dielectric-dependent range-separated hybrid r2SCAN run on an adatom of Ga on free-standing monolayer 2H-WSe2 (remark: a charge is only barely stable) finished: q at EF = E_VBM + Eg/2 = 1 e, most positive thermodynamically stable charge = 1 e, minimum stable defect charge q_min = -1 e
r2SCAN+rVV10 run on C on N's site beside a vacancy of N in free-standing monolayer h-BN finished: q at EF = E_VBM + Eg/2 = 0.00 e
dielectric-dependent range-separated hybrid r2SCAN run on adsorbed N atom (N_ad) on free-standing monolayer 1T-ZrSe₂ finished: q at EF = E_VBM + Eg/2 = 0.00 e, most positive thermodynamically stable charge = 1 e, minimum stable defect charge q_min = 0.00 e
dielectric-dependent range-separated hybrid r2SCAN run on free-standing 2H-WS₂ monolayer with Lu at the W site (remark: a further charge may be stable) finished: q at EF = E_VBM + Eg/2 = -1 e, most positive thermodynamically stable charge = 1 e, minimum stable defect charge q_min = -2 e
DFT-HSE06 run on zinc-blende boron arsenide, substitutional titanium impurity at the boron site (Ti_{B}), Δμi = 0 for all elements, relative to the elemental phases (remark: a hybrid suits this metal reservoir poorly; not checked against measurements) finished: lowest-formation-energy charge state at midgap = 0.00 e, defect formation energy of the -1 charge state for EF at the valence band edge = 4.12 eV
rev-vdW-DF2 run on neighbouring Nb_Mo + F_S defect pair in a free-standing 2H-MoS₂ monolayer finished: q at EF = E_VBM + Eg/2 = 0.00 e
rev-vdW-DF2 run on isolated Pt adatom on an unsupported GaS monolayer finished: q at EF = E_VBM + Eg/2 = 0.00 e
rev-vdW-DF2 run on substitutional Hf on the Mo site with an adjacent H adatom in freestanding single-layer 2H-MoTe₂ finished: q at EF = E_VBM + Eg/2 = -1 e
dielectric-dependent range-separated hybrid r2SCAN run on monolayer puckered SnS (free-standing) containing Si_Sn (remark: a charge is only barely stable) finished: q at EF = E_VBM + Eg/2 = 0.00 e, most positive thermodynamically stable charge = 2 e, minimum stable defect charge q_min = -2 e
rev-vdW-DF2 run on C at an outer N lattice site in unsupported single-layer WSi₂N₄ finished: q at EF = E_VBM + Eg/2 = -1 e
r2SCAN+rVV10 run on Al on S's site in free-standing monolayer 1T-HfS2 (remark: a further charge may be stable) finished: q at EF = E_VBM + Eg/2 = 2 e
rev-vdW-DF2 run on As substitutional at the Ga site of freestanding single-layer GaSe finished: q at EF = E_VBM + Eg/2 = 0.00 e
DFT-HSE06 run on Ga_Sn + V_S complex in suspended monolayer 1T-SnS₂ finished: q at EF = E_VBM + Eg/2 = 1 e, most positive thermodynamically stable charge = 1 e, minimum stable defect charge q_min = -1 e
dielectric-dependent range-separated hybrid r2SCAN run on interstitial H inside the layer in free-standing monolayer 1T-HfSe2 finished: q at EF = E_VBM + Eg/2 = -1 e, most positive thermodynamically stable charge = 0.00 e, minimum stable defect charge q_min = -1 e
rev-vdW-DF2 run on Cl adatom (on S face) on free-standing Janus 2H-WSSe monolayer finished: q at EF = E_VBM + Eg/2 = 0.00 e
r2SCAN+rVV10 run on V_Se–C_Se vacancy–substitution complex, coplanar, in isolated monolayer 2H-MoSe₂ finished: q at EF = E_VBM + Eg/2 = 0.00 e